Simulation summary

Sr₂CaSn₅(110) slab in Cmcm, No. 63, top layer Sn, then Sn and 2 Sr by DFT-r2SCAN → work function 3.25 eV